Q: What does DFT-r2SCAN give for a CuInP2S6-type monolayer of CuSbP2Se6 (relaxed from a polar start, dipole pointing up) (remark: the same calculation in r2SCAN+rVV10 missed its lab check)?
A: The height of the mobile cation above the layer's middle is 1.335 Å.

Task: estimate the RPBE result for a single Sb adatom on TiN(111), with a full layer of NH in the places of the next N (remark: the same calculation in r2SCAN+rVV10 missed its lab check on barriers; it may desorb before it hops; it has partly or wholly broken a bond of the surface; an idealized termination).
Answer: hopping diffusion barrier in the easiest direction 0.793 eV

Q: What does DFT-HSE06 give for an Au(i) center in rhombohedral LAO (remark: a lower state may be missing; a charge may not be stable; this method missed its lab check on levels)?
A: The emission width at 300 K (electron capture at charge +2) is 0.81 eV.

Task: estimate the r2SCAN ΔSCF on r2SCAN+rVV10 geometries result for a Hf atom (bonded to 4 N, and to N of the surface) of intact adsorbed Hf(NMe2)4 on F- and NH-terminated amorphous Si3N4 (4.3 and 4.3 per nm², respectively) (surface coverage 0.86 nm⁻²) (remark: not checked against measurements; one small patch, and a learned potential made the glass; the surface is metastable, as it has a lower form; less sure for a transition metal in a compound).
Answer: core-level Hf 4f7/2 binding-energy shift (relative to Hf bonded to 4 N in gaseous Hf(NMe2)4) 0.53 eV, initial-state part of the Hf 4f7/2 shift (relative to Hf bonded to 4 N in gaseous Hf(NMe2)4) 1.40 eV and final-state (screening) part of the Hf 4f7/2 shift (relative to Hf bonded to 4 N in gaseous Hf(NMe2)4) -0.87 eV

Task: estimate the LAK with a full core hole on r2SCAN geometries result for an O atom (neighbours Ga at 1.84 Å (which has 5 O), Ga at 1.86 Å (4 O), Ga at 1.96 Å (3 O); 2.85 Å from the defect) at an O vacancy (charge 0; the missing O was bonded to 3 Ga; nearest metals Ga at 1.5 Å, Ga at 1.9 Å, Ga at 2.2 Å, Ga at 3.1 Å and Zn at 3.4 Å) in amorphous Ga-Zn oxide (Ga:Zn = 2:1) (remark: such values missed their lab check; a learned potential made the glass; includes a lasting rearrangement of the glass).
Answer: shift of the onset of the O K-edge absorption (relative to the same atom without the defect) -0.84 eV and shift of the centroid of the O K-edge absorption (relative to the same atom without the defect) -0.09 eV

Task: estimate the optB88-vdW//rev-vdW-DF2 result for the elementary step CoH(PF3)3* + * → CoH(PF3)2* + PF3* on Co(0001) (remark: the same calculation in rev-vdW-DF2 missed its lab check).
Answer: activation barrier from the adsorbed reactant 0.48 eV

Task: estimate the HSE06 on r2SCAN geometries (VASP) result for C on As's site at the coherent twin boundary on (111) in cubic BAs (boron arsenide) (space group No. 216) (rotation twin, charge state -1, relative to the same bulk site on the lower-energy side of the polar boundary) (remark: not checked against measurements; uncertain by about 0.005 eV from the potential step across the fault).
Answer: site energy (1.1 Å from the fault's middle towards the cation face, in hexagonal stacking) 0.098 eV, site energy (1.7 Å from the fault's middle towards the anion face, in cubic stacking) 0.030 eV and site energy (3.8 Å from the fault's middle towards the cation face, in cubic stacking) 0.013 eV

Q: What does binary-encounter-Bethe (BEB) theory on G0W0 levels//ωB97X-D3(BJ) give for gaseous NHCl (name: chlorohydridonitrogen) (remark: not checked against measurements)?
A: The total electron-impact ionization cross section at 12 eV is 0.107 Å², the total electron-impact ionization cross section at 15 eV is 0.617 Å², the total electron-impact ionization cross section at 20 eV is 1.84 Å², the total electron-impact ionization cross section at 30 eV is 3.61 Å², the total electron-impact ionization cross section at 50 eV is 5.17 Å² and the total electron-impact ionization cross section at 70 eV is 5.53 Å².

Task: estimate the r2SCAN+rVV10 result for Si2H6 on the chlorinated monoclinic HfO2(-111) slab, terminal Cl at 2.3 nm⁻² and bridging Cl at 6.9 nm⁻² (undissociated, 0.76 molecules/nm²).
Answer: vacuum level shift on adsorption -0.03 eV

Task: estimate the binary-encounter-Bethe (BEB) theory on G0W0 levels//ωB97X-D3(BJ) result for gaseous Ge(NHMe)4 (name: tetrakis(methylamino)germane) (remark: not checked against measurements).
Answer: total electron-impact ionization cross section at 10 eV 0.573 Å², total electron-impact ionization cross section at 12 eV 1.75 Å², total electron-impact ionization cross section at 15 eV 4.27 Å², total electron-impact ionization cross section at 20 eV 10.1 Å², total electron-impact ionization cross section at 30 eV 18.5 Å² and total electron-impact ionization cross section at 50 eV 25.3 Å²

Q: What does DFT-HSE06 give for a Se(Si)-Sn(Si) pair in silicon-I (μ_tot(q = +1) = 1 μB, μ_tot(q = 0) = 0 μB) (remark: from an extrapolated curve; such barriers missed their lab check, and real ones can be far lower)?
A: The classical capture barrier from the configuration-coordinate curves (electron capture at charge +1) is 0.82 eV.

Task: estimate the DFT-r2SCAN result for a Be(In)-Mg(In) pair in ZB indium(III) phosphide (charge 0, Cs symmetry, local vibrational mode: the 5th highest of 11 found about its light atoms, mostly of atoms other than the defect's Be and Mg) (remark: the defect has a further local mode, which wasn't calculated; further local modes may be missing).
Answer: harmonic wavenumber 367 cm-1

Task: estimate the r2SCAN on HSE06 geometries result for a Fe(C) center in cubic diamond (carbon) (charge +1, spin 1/2, about D2d symmetry, nucleus: C with 4 C at 1.53 to 1.54 Å, 3.91 Å from the atom with the most spin, mean of 8 alike).
Answer: net spin on the atom (in its Voronoi cell) -0.003 electrons

Task: estimate the r2SCAN+rVV10//rev-vdW-DF2 result for dissociation of adsorbed SiH3Cl into SiH2Cl* and H* on the Ru/Si-terminated (110) surface of CsCl-type RuSi at an extra Si precoverage of 14.4 nm⁻² (surface cell area 0.97 nm²) (remark: the same calculation in rev-vdW-DF2 missed its lab check on clean surfaces' barriers; it binds differently on the clean surface).
Answer: energy of the transition state less that on the clean surface, both relative to the gas 1.88 eV

Q: What does optB88-vdW//rev-vdW-DF2 give for the reaction Ir(EtCp)(chd)* → Ir(EtCp)* + chd* on Ir(111) precovered with 5.6 CO per nm² (1.61 nm² cell, chd: 1,3-cyclohexadiene) (remark: the same calculation in rev-vdW-DF2 missed its lab check on clean surfaces' barriers; the barrier may be too high, as the path starts above the reactants' lowest state; DFT didn't follow the whole path)?
A: The activation barrier from the adsorbed reactant is 1.35 eV.

Q: What does r2SCAN + harmonic transition-state theory give for B(i) migration in cubic HfC (hafnium monocarbide) (space group No. 225) (in 1 bar B2H6 + 1 bar H2, dilute limit assumed, compound phases excluded) (remark: not checked against measurements)?
A: The log10 of the permeability in atoms/(m s) (100 °C) is -20.1, the log10 of the permeability in atoms/(m s) (400 °C) is 1.2 and the log10 of the permeability in atoms/(m s) (800 °C) is 11.1.

Task: estimate the r2SCAN+rVV10 with PBEsol's Born charges and ε∞ result for a NaCl-type MgO–CaO superlattice with (111) orientation (alternating 2 and 2 cation layers, zero-stress cell, space group R-3m, pseudocubic axes a ≤ b ≤ c, single domain, 0 K, constant strain) (remark: not checked against measurements; r2SCAN+rVV10 misses the rise in permittivity seen in real (Be,Mg)O films).
Answer: mean static permittivity 13.0, static permittivity normal to the layers 12.8, static permittivity along a 13.0, static permittivity along b 13.0 and static permittivity along c 13.0

Q: What does DFT-r2SCAN give for a Si dangling bond back-bonded to three C atoms near the interface of SiO2 on the polar faces of 4H-SiC (model 3) (0.6 Å into the 4H-SiC from interface 1, the Si face, (0001), of 4H-SiC against SiO2, total charge 0, reaction: Si• + H2O → Si-OH + H) (remark: one path at one site in one model; the released atom ends up bonded, not free; not checked against measurements)?
A: The reaction energy (final less initial state) is -2.39 eV.

Q: What does LC-ωPBE-D3(BJ)/SMD//B3LYP-D4 give for the aqueous cleavage of the Si-Si bond of Si(OH)-Si at a corner of a ten-atom cage cut from silicon and capped with H, as on a (111) face (a cluster model of silicon) by acid hydrolysis with H3O⁺ (3 further explicit waters, etchant at 1 mol/L, direct path with no adduct) (remark: this method missed its lab check; the change with temperature is unreliable; probably too high, as the hydronium must stay beside the bond)?
A: The log10 of the Eyring rate per bond in s⁻¹ (80 °C, 1 mol/L of etchant) is -14.6 and the log10 of the Eyring rate per bond in s⁻¹ (160 °C, 1 mol/L of etchant) is -11.6.

Task: estimate the RPBE//r2SCAN+rVV10 result for the ligand transfer F* + SiCl3(CH3) → Cl* + SiFCl2(CH3), which hands Cl to a top Li atom (originally bonded to 5 F) on LiF(100) (1.18 nm² cell) (remark: r2SCAN+rVV10 missed its lab check on barriers; a lower path may exist; the product has a lower form).
Answer: overall barrier (largest rise from any state to a later one, desorption included) 1.22 eV

Task: estimate the DFT-r2SCAN result for a free-standing 1.11 nm thick (001) film of orthorhombic NiSi (nickel monosilicide) (space group No. 62) (16-atomic-layer slab, Si-terminated on both sides, unrelaxed spacing of 0.59 Å to the subsurface Ni layer, ordered O adlayer (5.9 atoms/nm²) on the top surface, T = 300 K, transport along [010], projected onto atomic spheres).
Answer: share of the ballistic conductance (on the adsorbed O) 1.2 %, share of the ballistic conductance (layer 1 from the top, Si) 1.3 %, share of the ballistic conductance (layer 2 from the top, Ni) 7.6 %, share of the ballistic conductance (layer 3 from the top, Ni) 7.2 %, share of the ballistic conductance (layer 4 from the top, Si) 1.5 % and share of the ballistic conductance (layer 5 from the top, Si) 2.2 %

Q: What does DD-RSH-CAM give for a Ce(Hf) center in HfZrO4 (HZO) (space group No. 2) (ordered phase of the alloy) (remark: not checked against measurements)?
A: The emission width at 300 K (hole capture at charge -1) is 0.74 eV.

Task: estimate the r2SCAN with semicore states result for an O atom (bonded to 2 In and 1 Ga at 1.84 to 2.06 Å) in amorphous In-Ga-O with In:Ga = 1:5 (non-defective cell, melt-quench realization 4) (remark: such values missed their lab check; a learned potential made the glass).
Answer: quadrupole coupling C_Q of ¹⁷O 5.05 MHz

Q: What does rev-vdW-DF2 give for acetic acid adsorbed on bare Nb(110) (coverage 0.81 per nm², reacted: split into C2H3O (on Nb) and OH (on Nb), 1 C-O bond opened) (remark: the same calculation in r2SCAN+rVV10 missed its lab check; other products may be lower)?
A: The reactive adsorption energy from the gas (negative if exothermic) is -3.93 eV.

Q: What does LAK on r2SCAN geometries give for an H atom (of a hydroxyl; nearest O at 0.980 and 1.73 Å; its O has In at 2.11 Å (which has 6 O), In at 2.29 Å (6 O), In at 2.38 Å (6 O)) at interstitial H (charge +1; as a hydroxyl; nearest metals In at 2.4 Å, In at 2.6 Å, In at 2.7 Å, Ga at 2.8 Å and Ga at 2.8 Å) in amorphous In-Ga-Zn-O (In:Ga:Zn = 4:1:1) (remark: such values missed their lab check, which had only other elements; a learned potential made the glass; includes a lasting rearrangement of the glass)?
A: The quadrupole coupling C_Q of ²H is 0.240 MHz and the field-gradient asymmetry η is 0.08.

Task: estimate the HSE06-D3//r2SCAN+rVV10 result for AsH3 adsorbed on the clean p(2×2) Si0.5Ge0.5(100) surface with buckled dimers (coverage 0.82 per nm², reacted: split into AsH2 (on Si) and H (on Si), 1 As-H bond opened) (remark: the same calculation in r2SCAN+rVV10 missed its lab check; one random arrangement of the alloy; other products may be lower).
Answer: reactive adsorption energy from the gas (negative if exothermic) -1.99 eV

Task: estimate the ωB97M-V/SMD//B3LYP-D4 result for F⁻-induced Ge–Si bond scission in the SiGe model cluster GeH2(SiH3)-SiH3 in water (adduct-free direct pathway, 1 M etchant, 2 added explicit waters) (remark: this method missed its lab check; ωB97M-V's barriers for Ge and SiGe are far above those from measured etch rates).
Answer: gas-phase electronic part of the Gibbs energy barrier at 25 °C 24.5 kJ/mol, continuum solvation part of the Gibbs energy barrier at 25 °C 82.8 kJ/mol, zero-point part of the Gibbs energy barrier at 25 °C -0.3 kJ/mol, thermal enthalpy part of the Gibbs energy barrier at 25 °C 2.5 kJ/mol and entropic (-TΔS) part of the Gibbs energy barrier at 25 °C 43.3 kJ/mol

Q: What does DFT-r2SCAN give for an O atom (bonded to 2 Ga and 1 Zn; 2.93 Å from the defect) at an O vacancy holding one H (charge -1; as H on metal; the missing O was bonded to 2 Ga and 1 Zn; nearest metals Ga at 1.5 Å, Ga at 1.6 Å, Zn at 2.0 Å, Ga at 3.5 Å and Zn at 3.5 Å) in amorphous In-Ga-Zn-O (In:Ga:Zn = 1:3:2) (remark: not checked against measurements; a learned potential made the glass; metals trap two of the electrons, and in HSE06 such forms are almost never as stable as charge +1; without the cell's charged background, about 0.2 eV higher per unit of positive charge; with the core hole its sign may differ)?
A: The initial-state O 1s binding-energy shift (relative to its element's mean in the defect-free film) is -0.26 eV and the initial-state O 1s binding-energy shift (relative to the same atom without the defect) is -0.01 eV.

Task: estimate the r2SCAN+rVV10 result for tetragonal (P42/nmc) Hf0.5Zr0.5O2 with Ta on 12.5% of the cation sites and N on 6.25% of the anion sites (stress-free, one quasi-random Hf14Zr14Ta4O60N4 cell) (remark: the tetragonal cell is distorted, and is tetragonal only on average; the atoms moved further after the cell was relaxed, which leaves some stress).
Answer: effective coordination number of O 3.2, mean bond length of O 2.128 Å, effective coordination number of N 3.0 and mean bond length of N 2.054 Å

Q: What does LAK with a full core hole on r2SCAN geometries give for an O atom (of a hydroxyl; neighbours Ga at 1.86 Å (which has 5 O), Ga at 1.94 Å (5 O); H at 0.997 Å; 1.0 Å from the defect) at interstitial H (charge +1; as a hydroxyl; nearest metals Ga at 2.3 Å, Ga at 2.3 Å, Ga at 2.5 Å, Ga at 3.3 Å and Ga at 3.3 Å) in amorphous Ga-Zn-O with Ga:Zn = 5:1 (spectral broadening 1 eV, measured ZnO peak used as the energy calibration standard) (remark: not checked against measurements; a learned potential made the glass)?
A: The peak cross-section of the O K-edge absorption (1st of 4 peaks) is 1.05 Mb, the peak cross-section of the O K-edge absorption (2nd of 4 peaks) is 1.04 Mb, the peak cross-section of the O K-edge absorption (3rd of 4 peaks) is 1.01 Mb and the peak cross-section of the O K-edge absorption (4th of 4 peaks) is 0.44 Mb.

Task: estimate the LAK on r2SCAN geometries result for an O atom (bonded to 2 In, 1 Ga and 1 Zn; 2.98 Å from the defect) at interstitial H (charge -1; as H on metal; nearest metals Zn at 1.7 Å, Zn at 1.8 Å, In at 3.0 Å, Ga at 3.0 Å and In at 3.2 Å) in amorphous In-Ga-Zn-O (In:Ga:Zn = 2:1:2) (remark: such values missed their lab check; a learned potential made the glass; usually not the lowest form at this charge).
Answer: quadrupole coupling C_Q of ¹⁷O 2.45 MHz

Task: estimate the DFT-r2SCAN result for AlAs:S (F-43m, N_S = 6.8×10²⁰ cm⁻³, 3.12% of As sites) (periodic neutral impurities, r2SCAN lattice of the undoped host, spin-orbit coupling neglected) (remark: not checked against measurements).
Answer: number of free electrons per dopant 1